Simulation summary

[RPBE at r²SCAN's lattice] MgO (Fm-3m), B on Mg's site next to a vacancy of O, charge +3, Cs symmetry, local vibrational mode: the highest of 4, mainly a stretch of O-B (remark: its lab check passed, but had no case like this): harmonic wavenumber = 1153 cm-1
[HSE] substitutional Pt on the Pd site in a freestanding pentagonal PdS2 monolayer (remark: such sites, shapes and spins missed their lab check): net spin moment (charge 0) = 0.0 μB, distance from the Pt atom to its nearest neighbour, S (charge 0) = 2.30 Å, Bader charge of the Pt atom (charge 0) = 0.29 e
[RPBE ΔSCF on r²SCAN+rVV10 geometries] bare NiAl (110) substrate, surface Al atom (bonded to 6 Ni and 4 Al, and to F of the adsorbate; 0.1 Å above the adsorbate-free surface's top heavy atom; one of 2 alike) beside reacted F2 (split into 2 × F (on Al)), θ = 1.08 nm⁻² (remark: its lab check passed, but had no case like this; its calibration, in a metal, may not carry over; other products may be lower): core-level Al 2p3/2 binding energy (from the Fermi level, calibrated to one measured line) = 72.97 eV
[r²SCAN+rVV10] amorphous WO3 with 4.1 OH/nm² (model of the native oxide on W), reaction [C4H9S]* + MoCl5 → Cl* + [C4H9S]MoCl4 at a full inhibitor layer of butanethiol (bound by BuSH + OH* → C4H9S* + H2O; 4.1 per nm²), 1.46 nm² surface unit cell (remark: an unconfirmed saddle; one patch of a glass that a learned potential made): Bader charge of the reacting W atom at the transition state = 2.91 e, Bader charge of the reacting S atom at the transition state = -0.39 e, Bader charge of the reacting Mo atom at the transition state = 2.12 e, Bader charge of the reacting Cl atom at the transition state = -0.59 e
[harmonic transition-state theory on r²SCAN+rVV10//rev-vdW-DF2] elementary step Al(CH3)3I* + * → Al(CH3)3* + I* on Cu(111) (remark: the same calculation in rev-vdW-DF2 missed its lab check on barriers; an adsorbate has partly split; only an estimate, as no saddle converged): log10 of the forward rate constant in s⁻¹ (200 °C) = 11.4, log10 of the forward rate constant in s⁻¹ (300 °C) = 11.7, log10 of the forward rate constant in s⁻¹ (400 °C) = 11.8
[HSE] IGZO (P2/m), Al_Zn–N_O center, Ga and Zn ordered in rows, charge +1, spin 1/2, on the O site with 2 Ga and 2 Zn at a mean 2.03 Å, about Cs symmetry, nucleus: Zn with 4 O at 1.93 to 2.03 Å, 2.55 Å from the atom with the most spin (remark: the isotropic part lacks core polarization): principal ⁶⁷Zn hyperfine value (smallest in size) = -11.6 MHz, principal ⁶⁷Zn hyperfine value (middle in size) = -17.6 MHz, principal ⁶⁷Zn hyperfine value (largest in size) = -17.8 MHz
[rev-vdW-DF2] bare Ru(0001), ordered monolayer of the thiol C12H23F3S (R-SH → RS* + ½ H2, R = 12,12,12-trifluorododecyl), 4.54 molecules per nm², 2 per cell (remark: this kind of calculation missed its lab check; such changes were mostly too negative): change in work function on coating = 0.20 eV
[r²SCAN] amorphous In-Ga-Zn oxide (In:Ga:Zn = 5:1:3), In atom (with a share of the trapped electrons; neighbours O at 2.20, 2.21, 2.23 and 2.23 Å; nearest metal In at 2.99 Å; 1.8 Å from the defect) at an O vacancy (charge 0; the missing O was bonded to 4 In; nearest metals In at 1.8 Å, In at 2.2 Å, In at 2.3 Å, In at 2.5 Å and In at 3.7 Å) (remark: such values missed their lab check, which had only other elements; a learned potential made the glass): quadrupole coupling C_Q of ¹¹⁵In = -133 MHz, field-gradient asymmetry η = 0.63